Compound & Space group & Case & Theory & Remark & Result \\
\hline
H interstitial near the Al₂O₃/In₀.₅Ga₀.₅As(110) interface & - & 0.3 Å into the amorphous Al2O3 from interface 2, the lower (110) face of In0.5Ga0.5As against Al2O3, bonded to 1 As at charge +1, bonded to 1 As at charge -1, Fermi level at the VBM of In0.5Ga0.5As, against H2 molecules & HSE06 & one site in one model; not checked against measurements & defect formation energy E_f for q = +1 -0.45 eV; defect formation energy E_f for q = 0 0.19 eV \\
H₂O₂(a) → OOH(a) + H(a) on Ir(111) precovered with 1.9 hexafluoroacetylacetonato ligands/nm² & - & 1.61 nm² cell, hfac: hexafluoroacetylacetonate & RPBE//rev-vdW-DF2 & the barrier may be far too high, as the path may not begin at the reactant's lowest pose; only an estimate, as no saddle converged; a reactant or product has no intact minimum; the clean surface's cell may differ in width; further bonds break past the saddle & transition-state destabilization relative to the clean surface, both energies referenced to the gas (positive = less stable) 0.26 eV \\
a-In-Zn-O (cation ratio In:Zn = 1:5) & - & O atom (bonded to 2 In and 2 Zn; 3.26 Å from the defect) at an O vacancy holding one H (charge -1; as H on metal; the missing O was bonded to 1 In and 3 Zn; nearest metals Zn at 1.7 Å, Zn at 1.9 Å, In at 2.1 Å, Zn at 2.6 Å and Zn at 2.9 Å) & r²SCAN & not checked against measurements; a learned potential made the glass; it may ionize in a larger cell; metals trap two of the electrons, and in HSE06 such forms are almost never as stable as charge +1; without the cell's charged background, about 0.2 eV higher per unit of positive charge; with the core hole its sign may differ & O 1s BE shift (initial state only) vs. mean O BE of the defect-free film -0.18 eV; initial-state ΔBE(O 1s) vs. the same atom without the defect 0.03 eV \\
Al₃InAs₄ & P4̄3m, #215 & Cᵢ, ordered phase of the alloy & HSE06 & a charge may not be stable; a lower state may be missing; this method missed its lab check & trap level Et − Ev (-1/-2) 2.01 eV; trap depth Ec − Et (-1/-2) 0.14 eV \\
the reaction Ru(CH3)Cp(CO)2* → Ru(cyclo[CCHCHCHCH])(CH3)(CO)2* + H* on Ru(0001) precovered with 7.5 NH per nm² & - & 1.59 nm² cell & harmonic transition-state theory on rev-vdW-DF2 & this method missed its lab check on clean surfaces' barriers; the layer has a lower arrangement that the search missed; may be too fast, as any rise to the separated fragments isn't counted & log10 of the forward rate coefficient in s⁻¹ at 200 °C 10.0; log10 of the forward rate coefficient in s⁻¹ at 300 °C 10.4; log10 of the forward rate coefficient in s⁻¹ at 400 °C 10.6; log10 of the probability of reaction per impinging gas molecule at 300 °C, provided the layer does not block it 0.0 \\
gas-phase ligand exchange Al(CH3CH(CH3)O)(CH3)2 + GeH4 → AlH(CH3)2 + GeH3OCH(CH3)2 & - & - & PW6B95-D3(BJ)//ωB97X-D3(BJ) & not checked against measurements; the saddle lies below the separated products & Δ‡H at 298 K (singlet PES, referenced to separated reactants) 37.9 kJ mol⁻¹ \\
a shorted capacitor of tetragonal (P4mm) PbZr0.5Ti0.5O3 (001) between LaO-ended LaNiO3(001) electrodes & - & 17 cation planes thick, ending in (Zr,Ti)O2, ordered alloy, cubic perovskite LaNiO3 strained to fit the film, abrupt single-domain model, planes counted from the interface that the polarization points away from & r2SCAN+rVV10 & not checked against measurements; the electrode is strained by up to 5.1% & N(EF) in cation plane 1 0.013 per eV per cation; N(EF) in cation plane 2 0.00032 per eV per cation; N(EF) in cation plane 3 0.00084 per eV per cation; N(EF) in cation plane 4 1.8e-05 per eV per cation; N(EF) in cation plane 5 6e-05 per eV per cation; N(EF) in cation plane 6 7.9e-07 per eV per cation \\
Si₃₆O₇₅H₆ model of amorphous SiO₂ with a 1:6 OH-to-Si ratio & - & reaction Si-OH + H2S → Si-SH + H2O of one molecule with one Si-OH bond, single typical site, bond length 1.62 Å, target Si coordination: 4 O, leaving O coordination: 1 H and 1 Si, angle to the bond at O: 114° & transition-state theory on r2SCAN+rVV10 & not checked against measurements; the glass is a bond-switching model; the highest of 2 saddles; no tunnelling or back reaction & common logarithm of the preexponential factor A in s⁻¹ (T = 900 °C, zero-point contribution included) 11.6 \\
a-In–Ga–Zn–O with cation ratio In:Ga:Zn = 3:2:1 & - & O atom (neighbours Zn at 1.86 Å (which has 4 O), In at 2.07 Å (5 O), In at 2.09 Å (5 O); 1.98 Å from the defect) at an O vacancy (charge +2; the missing O was bonded to 2 In, 1 Ga and 1 Zn; nearest metals In at 2.5 Å, Zn at 2.5 Å, In at 2.6 Å, Ga at 3.1 Å and Ga at 3.1 Å) & r2SCAN with a full core hole & such values missed their lab check; a learned potential made the glass & O K-edge absorption onset shift relative to the same atom without the defect -0.26 eV; O K-edge absorption centroid shift relative to the same atom without the defect 0.05 eV \\
amorphous Ga-Zn oxide (Ga:Zn = 1:2) & - & O atom (bonded to 2 Ga and 1 Zn; to 2 Ga and 2 Zn without the defect; 1.80 Å from the defect) at an O vacancy holding two H (charge +2; as one H on metal and a hydroxyl; the missing O was bonded to 4 Zn; nearest metals Zn at 1.8 Å, Zn at 1.9 Å, Zn at 2.1 Å, Zn at 2.4 Å and Zn at 3.4 Å) & r²SCAN & not checked against measurements; a learned potential made the glass; without the cell's charged background, about 0.2 eV higher per unit of positive charge; with the core hole its sign may differ & O 1s BE shift (initial state only) vs. mean O BE of the defect-free film 0.07 eV; initial-state ΔBE(O 1s) vs. the same atom without the defect -0.02 eV \\
regular Si-O bond near the interface of SiO₂ on GaN(11̄00) & - & 1.3 Å into the amorphous SiO2 from interface 1, total charge 0, reaction: Si-O + HF → Si-F + H-O & r2SCAN + harmonic transition-state theory & one path at one site in one model; only H's modes are counted, with one too many at the saddle; no tunnelling; not checked against measurements & forward H/D kinetic isotope effect at 125 °C 1.5; forward H/D kinetic isotope effect at 400 °C 1.3; kH/kD for the reverse reaction at 125 °C 1.8; kH/kD for the reverse reaction at 400 °C 1.4 \\
CuAu-type GaInAs₂ & - & S_As–Va_In, chemically ordered alloy, most stable configuration at every charge state & HSE06 & not checked against measurements & formation energy change ΔE_form at the VBM for defect charge -2 and a -1.5% hydrostatic change in cell volume -174 meV; formation energy change ΔE_form at the VBM for defect charge -2 and a +1.5% hydrostatic change in cell volume 153 meV; strain-induced shift in formation energy under -2% in-plane biaxial strain on (001), q = -2, EF = E_VBM -482 meV; strain-induced shift in formation energy under +2% in-plane biaxial strain on (001), q = -2, EF = E_VBM 308 meV; formation enthalpy change of the defect in charge state -2 with uniaxial loading along the tetragonal-cell [100] direction to -1% strain, preferred orientation, Fermi energy at the valence-band edge -191 meV; formation enthalpy change of the defect in charge state -2 with uniaxial loading along the tetragonal-cell [100] direction to +1% strain, preferred orientation, Fermi energy at the valence-band edge 25 meV \\
Ge(100)-(2×1):H with one H per dimer atom & - & etch step (*Ge)Ge(OH)3 + H2O(g) → *GeH + Ge(OH)4(g) (H2O breaking the last Ge-Ge back bond; once the site has reacted with 2 H2O), in-plane cell area of 1.28 nm² & HSE06-D3(BJ)//r2SCAN+rVV10 & not checked against measurements & E_ads = E(surface + reactant) − E(surface) − E(reactant) -0.44 eV \\
α-Al2O3 & R-3c & Mg on Al's site next to interstitial Cu, charge +1, spin 1/2, about C1 symmetry, nucleus: Cu with 6 O at 1.94 to 2.09 Å, 1 Mg at 2.20 Å and 1 Al at 2.26 Å, part of the defect and with the most spin & HSE06 & transition-metal guests' couplings missed their lab check; much of the isotropic part may be the PAW potential's error; the orbital term is left out, and may be large & ⁶³Cu principal hyperfine coupling constant (smallest in magnitude) 51.3 MHz; principal copper-63 hyperfine component of intermediate magnitude -71.4 MHz; ⁶³Cu hyperfine A-tensor eigenvalue with the largest absolute value -843 MHz; core-shell contribution to the ⁶³Cu isotropic HFCC -214 MHz \\
GaN (wurtzite), Sr content 25% and Si content 25% of cation sites & - & 0 GPa, Ga₂₄Sr₁₂Si₁₂N₄₈ quasirandom supercell, single configuration & PBEsol & the same calculation in HSE06 missed its lab check & calculated VBM–CBM gap (counting any defect levels) 0.80 eV \\
reaction Ni(Me-amd)2* → Ni(CH3NC(CH3)NCH2)(Me-amd)* + H* on Al/Ni-terminated NiAl(110) precovered with 7.3 CH3 per nm² & - & 1.64 nm² cell, Me-amd: N,N'-dimethylacetamidinate & r2SCAN+rVV10//rev-vdW-DF2 & the same calculation in rev-vdW-DF2 missed its lab check on clean surfaces' barriers; the barrier may be far too high, as the path may not begin at the reactant's lowest pose; the surface itself rearranges; the layer rearranges into a higher form than its reference, and a lower one may exist; the clean surface was searched harder than the layer; it binds differently on the clean surface & transition-state destabilization relative to the clean surface, both energies referenced to the gas (positive = less stable) 2.69 eV \\
wurtzite zinc(II) oxide & - & Sr_Zn, charge q = 0, n_def = 1×10²⁰ cm⁻³ & HSE06 (partly with r2SCAN force constants) + T-matrix and Boltzmann transport & the same calculation in r2SCAN missed its lab check; the longest shear waves are probably too slow & mode-averaged phonon-defect scattering rate at 0.5 THz with only the interatomic force constants (IFCs) perturbed 0.083 ns⁻¹; mode-averaged phonon-defect scattering rate at 1 THz with only the interatomic force constants (IFCs) perturbed 1.3 ns⁻¹ \\
Al₃GaP₄ & P4̄3m, #215 & Ge_P, ordered phase of the alloy & HSE06 & not checked against measurements & trap level Et − Ev (+1/0) 0.24 eV; trap depth Ec − Et (+1/0) 2.07 eV; trap level Et − Ev (0/-1) 0.73 eV; trap depth Ec − Et (0/-1) 1.58 eV \\
elemental silicon-I & - & Zn_Si–Crᵢ, charge 0, spin 2, about Cs symmetry, nucleus: Si with 4 Si at 2.33 to 2.41 Å and 1 Cr at 2.55 Å, 2.55 Å from the atom with the most spin & HSE06 & - & spin-up minus spin-down electron count in the atom's Voronoi cell 0.053 electrons; s-orbital spin population in the atom's PAW sphere -0.004 electrons; PAW-sphere p spin population of the atom 0.004 electrons; Nd↑ − Nd↓ in the atom's PAW sphere 0.009 electrons \\
wurtzite gallium(III) nitride & - & Cd_Ga–Ge_Ga, defect charge +1, electron spin 1/2, point symmetry ~C1 & HSE06 & - & total spin population on the Cd atoms 0.04 electrons; total spin population on the Ga atoms -0.03 electrons; total spin population on the Ge atoms 0.00 electrons; total spin population on the N atoms 0.99 electrons \\
a-In–Ga–Zn–O with cation ratio In:Ga:Zn = 2:1:2 & - & Zn atom (bonded to 5 O; 2.79 Å from the defect) at an O vacancy (charge +2; the missing O was bonded to 1 In, 1 Ga and 2 Zn; nearest metals Ga at 2.1 Å, Zn at 2.4 Å, In at 2.6 Å, Zn at 2.8 Å and In at 3.1 Å) & r²SCAN & not checked against measurements; a learned potential made the glass; includes a lasting rearrangement of the glass; without the cell's charged background, about 0.2 eV higher per unit of positive charge; with the core hole its sign may differ & Zn 1s BE shift (initial state only) vs. mean Zn BE of the defect-free film -0.09 eV; initial-state ΔBE(Zn 1s) vs. the same atom without the defect 0.17 eV \\
Ga vacancy with 3 added H near the amorphous Al₂O₃/amorphous InGaZnO₄ interface & - & d_int = 2.2 Å (in a-InGaZnO₄, from interface #1) & HISS & one site in one model; shallow levels aren't counted; the passivant doesn't stay bonded at the defect; the defect moves or rebonds away from this site; includes a wider rearrangement of the stack; a more oxidized form may be more stable; its depth differs with its charge & most stable defect charge state with the Fermi energy at the amorphous InGaZnO₄ valence-band edge 4 e; thermodynamically stable charge state for EF at the a-InGaZnO₄ CBM 0.00 e \\
hafnium interstitial in amorphous Ni₅₀Zr₅₀ & - & geometry-optimized from the largest cavities, site average & r²SCAN & a learned potential made the glass & q_Bader(Hf) at the lowest-barrier saddle point 0.75 e; atoms-in-molecules (AIM) volume of Hf at the saddle of the easiest diffusion jump 17.9 Å³; magnetic moment on Hf at the transition state for the lowest-energy-barrier hop 0 Bohr magnetons; closest-atom distance from Hf at the transition state of the lowest-barrier diffusion hop 2.47 angstrom \\
InGaZnO₄ (indium gallium zinc oxide) & P2/m, #10 & Rh_Ga, Ga and Zn ordered in rows, charge -1, spin 1/2, about Cs symmetry, nucleus: O with 2 Zn at 1.92 Å, 1 Ga at 1.96 Å and 1 Rh at 2.25 Å, 2.25 Å from the atom with the most spin & HSE06 & - & PAW-sphere p spin population of the atom 0.071 electrons \\
H/Si₀.₅Ge₀.₅(100)-(2×1) (1 H per dimer atom) + HCl (2.4 nm⁻²) & - & recoil ejection of H from the surface, 3.322 eV H recoil perpendicular to and away from the surface, site 1.84 Å below the outermost atom, 1 H–Ge surface bond, cell area 1.22 nm², 0 K, one run & r2SCAN molecular dynamics & - & max. H restoring force 2.70 eV/Å; height gained by the hydrogen atom at the force maximum 0.53 angstrom; ejection angle from the surface normal as the H clears the surface 29 degrees; surface-parallel component of the H kinetic energy at escape 0.04 eV; E_kin of the slab at the instant the ejected H clears the surface 0.02 eV; largest slab-atom displacement at the moment the ejected H comes clear 0.05 angstrom \\
α-cristobalite SiO₂(101) surface with 4.9 single silanol groups/nm² & - & reaction Al-O-H* + Zr(NMe2)4 → Al-O-Zr(NMe2)3* + HNMe2 (next cycle's ligand exchange; following O-H* + AlMe3 → O-AlMe2* + CH4 and then O-AlMe2* + H2O → O-AlMe(OH)* + CH4 and then O-AlMe(OH)* + H2O → O-Al(OH)2* + CH4; the grafted Al is bonded to one O and one OH of the surface), simulation cell of area 1.63 nm² & transition-state theory on r2SCAN+rVV10 & this method missed its lab check on barriers; a lower path may exist; other bonds change too; the products lie above the transition state; the starting surface has a lower form & decadic logarithm of the unimolecular rate constant (s⁻¹) for reaction of the adsorbed complex at 100 °C 7.1; decadic logarithm of the unimolecular rate constant (s⁻¹) for reaction of the adsorbed complex at 200 °C 8.4; decadic logarithm of the unimolecular rate constant (s⁻¹) for reaction of the adsorbed complex at 300 °C 9.3; decadic logarithm of the unimolecular rate constant (s⁻¹) for reaction of the adsorbed complex at 400 °C 9.9 \\
adsorbate-free Cu(110) & - & surface Cu atom (bonded to 11 Cu, and to Si of the adsorbate; 1.2 Å below the adsorbate-free surface's top heavy atom) beside the adsorbed product of the step SiH2Cl2 → SiH2Cl* + Cl*, coverage = 0.93/nm2 & RPBE ΔSCF on r2SCAN+rVV10 geometries & its lab check passed, but had no case like this; the product may have lower forms & EB(Cu 2p3/2) (EF = 0, calibrated to one experimental line) 933.09 eV; Cu 2p3/2 binding energy shift relative to the substrate peak 0.28 eV \\
Ti₂N (dititanium nitride) & P4₂/mnm, #136 & helium diffusing interstitially, highest-lying saddle-point configuration for helium migration in the [001] direction, with 4 Ti and 1 N beside the migrating atom & r²SCAN & - & He Bader charge -0.18 e; He Bader volume 4.8 Å³ \\
a-Ga-Zn-O (cation ratio Ga:Zn = 2:1) & - & O atom (bonded to 3 Ga; 3.66 Å from the defect) at an O vacancy holding two H (charge +2; as one H on metal and a hydroxyl; the missing O was bonded to 2 Ga and 2 Zn; nearest metals Ga at 1.7 Å, Ga at 2.3 Å, Zn at 2.4 Å, Zn at 2.5 Å and Ga at 3.5 Å) & r²SCAN & not checked against measurements; a learned potential made the glass; without the cell's charged background, about 0.2 eV higher per unit of positive charge; with the core hole its sign may differ & O 1s BE shift (initial state only) vs. mean O BE of the defect-free film 0.80 eV; initial-state ΔBE(O 1s) vs. the same atom without the defect 0.12 eV \\
periclase (magnesia) & - & vanadium at the magnesium position, charge +2, spin 1/2, about D4h symmetry, nucleus: O with 6 Mg at 2.06 to 2.12 Å, 4.68 Å from the atom with the most spin, mean of 8 alike & r2SCAN on HSE06 geometries & in a test radical the isotropic part was over 25% off the all-electron value & isotropic part of the ¹⁷O hyperfine tensor -0.35 MHz; electron–nuclear dipolar coupling constant T for ¹⁷O (A∥ = A_iso + 2T) -0.20 MHz \\
reaction SiH2I2* → SiHI2* + H* on Si-terminated PtSi(011) (axes b < a < c) precovered with 3.8 CH2CHCH2 per nm² & - & A = 1.58 nm² & rev-vdW-DF2 & not checked against measurements & reaction energy with each species adsorbed separately -0.57 eV \\
a single Au adatom on monolayer WSe2 under 3% of biaxial tension & - & - & transition-state theory on HSE06//r2SCAN+rVV10 with r2SCAN+rVV10's prefactor & the same calculation in r2SCAN+rVV10 missed its lab check on barriers; only a scale, as the barrier is under 3 kT & hopping rate per path in the easiest direction at 25 °C 3.2e+11 s⁻¹; hopping rate per path in the easiest direction at 100 °C 3.3e+11 s⁻¹; hopping rate per path in the easiest direction at 250 °C 3.6e+11 s⁻¹; hopping rate per path in the easiest direction at 400 °C 3.7e+11 s⁻¹ \\